## SnSSe, sheet
HSE06 results
theoretical bandgap: 0.81 eV

## LiInO2 (P4/nmm)
LDA results
formation energy: -1.92 eV atom⁻¹